Si(100)-(2×1), with one F on each dimer atom, In atom (in C2H6In; bonded to 2 C, and to F of the surface) of reacted InMe3 (split into C2H6FIn (with F from the slab, with no bond to the surface) and CH3 (on Si)), coverage 0.85 per nm² by r²SCAN on r²SCAN+rVV10 geometries (remark: other products may be lower) => ground-state partial charge on In from Bader analysis 1.43 e, atoms-in-molecules (AIM) charge on In with the core vacancy present and its charge counted 1.86 e, gain in QTAIM electron population of the adsorbate due to the core hole (exaggerates the charge transfer) 0.18
a free-standing (001) film of 6 cation layers cut from tetragonal (P42/nmc) Hf0.5Zr0.5O2, indexed on a 3.6 × 3.6 × 5.2 Å cell, Hf and Zr in alternate planes, with 1 HCl taken up on each face per 26 Å² cell by r²SCAN+rVV10 (remark: not checked against measurements; the film left that phase as it relaxed, and what it became depends on the search) => mean d(M–O_4c) at the surface 2.20 Å, average Bader charge of 4-fold coordinated surface O -1.36 e, mean surface M–(μ_2-OH) distance 2.13 Å, mean net Bader charge of OH bridging 2 cations at the surface -0.67 e
amorphous indium gallium zinc oxide with an atomic ratio of In:Ga:Zn = 10:1:1, In atom (bonded to 6 O at 2.13 to 2.29 Å), melt-quench model no. 2, without defects by HSE06 on r²SCAN geometries (remark: such values missed their lab check, which had only other elements; a learned potential made the glass) => QCC C_Q for In-115 160 MHz
Hf(NEtMe)4 adsorbed on amorphous Al2O3 with 7.2 F per nm², 0.45 intact molecules per nm² by RPBE-D3//r²SCAN+rVV10 (remark: not checked against measurements; one small patch, and a learned potential made the glass; the surface is metastable, as it has a lower form; a bond of the surface opens) => adsorption energy, defined as E(adsorbate/surface) − E(surface) − E(free adsorbate) -2.35 eV
Cl substituting for Al at the Σ5 (210)[001] symmetric tilt grain boundary in L12 Al₃Sc, solute coverage 0.89 atoms/nm² by LAK + Landauer transport (remark: the same calculation in r2SCAN missed its lab check on pure metals' clean boundaries) => excess specific resistance relative to the clean boundary 0.23 fΩ m², specific resistance (resistance × area) 1.80 fΩ m², average reflection probability R 50.8 %, G/A (Landauer) 0.2827 ×10¹⁵ S/m²
amorphous indium gallium zinc oxide with an atomic ratio of In:Ga:Zn = 1:2:1, O atom (bonded to 2 In, 1 Ga and 1 Zn; 3.40 Å from the defect) at interstitial H (charge -1; as a hydroxyl; nearest metals Ga at 2.3 Å, In at 2.5 Å, Ga at 2.6 Å, In at 2.8 Å and Ga at 2.9 Å) by LAK on r²SCAN geometries (remark: such values missed their lab check; a learned potential made the glass; it may ionize in a larger cell; metals trap two of the electrons, and in HSE06 such forms are almost never as stable as charge +1; includes a lasting rearrangement of the glass) => ¹⁷O QCC (C_Q) 1.64 MHz
Al₃Zr [Pm3̄m], Vac_Al center by PBEsol (remark: the same calculation in r2SCAN missed its lab check on diffusion in compounds) => effective E_f of the defect in stoichiometric material at 300 °C 0.71 eV
β-Si3N4(0001) with 6.0 NH2 and 6.0 NH per nm², band of the Si-N stretch of NH2 bonded to Si (mixed with the motion of the slab's own bonds; one mode per cell) at the reacting site before the step Mo(CO)6 → Mo(CO)5* + CO, 1.5 nm² cell by PBEsol (remark: such values missed their lab check in r2SCAN+rVV10) => wave number (harmonic) 828 1/cm
the aqueous cleavage of the Si-Si bond of SiF-Si under the dimer of a nine-atom cage cut from Si(100) and capped with H (a cluster model of silicon) by HF2⁻, 3 further explicit waters, etchant at 1 mol/L, associative path by ωB97M-V/SMD//B3LYP-D4 (remark: this method missed its lab check; no saddle was found, so a constrained structure stands in for it) => G_rel of TS3 (Si–F formation + H transfer, 25 °C, zero at isolated reactants) 65.3 kJ mol⁻¹
amorphous In-Ga mixed oxide with a molar In-to-Ga ratio of 1:5, Ga atom (bonded to 5 O; 3.72 Å from the defect) at an O vacancy holding one H (charge -1; as H on metal; the missing O was bonded to 3 Ga; nearest metals Ga at 2.1 Å, Ga at 2.2 Å, Ga at 2.3 Å, Ga at 3.1 Å and Ga at 3.7 Å) by LAK on r²SCAN geometries (remark: such values missed their lab check; a learned potential made the glass; metals trap two of the electrons, and in HSE06 such forms are almost never as stable as charge +1; includes a lasting rearrangement of the glass) => ⁷¹Ga quadrupole coupling C_Q (eQV_zz/h) -18.5 MHz
O + Cu system (two neutral atoms in free space), lowest electronic state found, head-on collision, vs. center-of-mass energy by scalar-relativistic CCSD(T) (remark: not checked against measurements) => r_min at 1 eV 1.325 Å, r_min at 3 eV 1.267 Å, r_min at 10 eV 1.144 Å, r_min at 30 eV 0.974 Å, r_min at 100 eV 0.751 Å, r_min at 300 eV 0.559 Å
the third intermediate in the aqueous cleavage of the Si-N bond of Si(NH2)3-N(CH3)SiH3 (a cluster model of SiCN) by HF with H3O⁺, 3 further explicit waters, etchant at 1 mol/L, its parts already together, associative path; at this point: adduct by ωB97M-V/SMD//B3LYP-D4 => Wiberg bond order (WBO) of the silicon–nitrogen bond to the leaving group 0.66, IAO partial charge of the central Si 1.77 e, leaving N atom charge (IAO) -1.02 e
alpha-cristobalite SiO₂(101) with 4.9 surface hydroxyls per nm² present as single silanols, reaction O-H* + MoOCl4 → O-MoCl4(OH)*, cell footprint 1.63 nm² by r²SCAN+rVV10 => H–O separation at the saddle point for the bond that forms 1.30 Å, Mo–O separation at the saddle point for the bond that forms 1.90 Å, O–H separation at the saddle point for the bond that breaks 1.13 Å, lower limit on the imaginary-mode wavenumber at the TS 387 1/cm
loss of one H atom from adsorbed CH₂OH to the surface, forming CHOH* and H*, on Si-terminated TiSi₂ (C54) (111) by rev-vdW-DF2 (remark: this method missed its lab check) => forward activation barrier from the adsorbed reactant 0.86 eV
clean Ir(111) surface, C atom (bonded to 3 H and C; C-C 1.53 Å) of intact adsorbed AlEt3, surface concentration Γ = 0.98 nm⁻² by RPBE ΔSCF on r²SCAN+rVV10 geometries (remark: its lab check passed, but had no case like this; partly dissociated, with a bond stretched by over 18%) => C 1s core-level binding energy (CLBE, Fermi-level reference, aligned to one measured peak) 284.13 eV
amorphous indium gallium zinc oxide with an atomic ratio of In:Ga:Zn = 2:1:1, Ga atom (bonded to 5 O; 3.94 Å from the defect) at an O vacancy (charge 0; the missing O was bonded to 3 In and 1 Zn; nearest metals Zn at 1.8 Å, In at 1.9 Å, In at 2.1 Å, In at 2.2 Å and In at 3.6 Å) by LAK on r²SCAN geometries (remark: such values missed their lab check; a learned potential made the glass; includes a lasting rearrangement of the glass) => ⁷¹Ga quadrupole coupling C_Q (eQV_zz/h) 12.3 MHz
gas-phase dissociation PbMe2⁺ → PbMe⁺ + CH3 by ωB97M-V//ωB97X-D3(BJ) (remark: not checked against measurements) => ΔE of dissociation at 0 K 0.92 eV
gas-phase reaction SiHF3 → SiHF2 + F by a collision-limit estimate on ωB97M(2)//PBE0-D3(BJ) (remark: not checked against measurements) => log10 of the upper limit to the high-pressure-limit rate constant (s⁻¹) at 200 °C -56.7, log10 of the upper limit to the high-pressure-limit rate constant (s⁻¹) at 300 °C -43.7, log10 of the upper limit to the high-pressure-limit rate constant (s⁻¹) at 400 °C -34.5
heavily phosphorus-doped 3C-SiC (F-43m, doping concentration 1.8×10²¹ cm⁻³, 3.7% Si-site substitution), periodically repeated neutral dopants, lattice constants fixed at the undoped r2SCAN values, no SOC by TASK on r²SCAN geometries (remark: not checked against measurements) => EF relative to the CB edge (undoped host, rigid bands, equal number of added electrons) 0.761 eV, rigid-band DOS at EF of the host at the same n-type carrier concentration 4e+21 per eV per cm³
(0001) facet of Os by RPBE => workfunction 5.20 eV
reaction MoHCl⁺(g, rearranged) → MoH⁺(g) + Cl(g) by ωB97M-V//ωB97X-D3(BJ) (remark: not checked against measurements) => ΔE of dissociation at 0 K 3.39 eV
gas-phase reaction HfCpCl3 + SiH(OSiH3)3 → Hf(Si(OSiH3)3)Cl3 + CpH, second reactant: a molecular model of a hydride; surface modeled: silica by ωB97X-D3(BJ) (remark: another of the model's groups binds in the highest saddle, which may lie too low) => singlet TS entropy relative to isolated reactants (T = 298 K, p = 1 bar) -223.6 J/(mol K), ZPE correction to the singlet barrier height measured from the isolated reactants 6.5 kJ mol⁻¹
normal Ge-Ge bond near the interface between Ge(001) and GeO₂, 1.1 Å into the Ge from interface 1, total charge 0, reaction: Ge-Ge + H2 → Ge-H + H-Ge by HSE06 (remark: one path at one site in one model; not checked against measurements) => saddle-point energy relative to the neutral site and H₂ at infinite separation 2.99 eV, energy change from the isolated neutral site and gaseous H₂ to the final state 1.36 eV
H interstitial in amorphous In-Ga-O (In:Ga = 3:1), simulation cell of 180 atoms, sample ID 7 by HSE06 (relaxed in HSE06) + transition-state theory with r²SCAN prefactors (remark: a learned potential made the glass; the activation energy is too high, to judge by measurements) => diffusion activation energy of the defect (charge state +1, 100–400 °C) 1.19 eV, log10 of the pre-exponential factor of the diffusion coefficient in cm²/s, q = +1, from 100 to 400 °C -1.0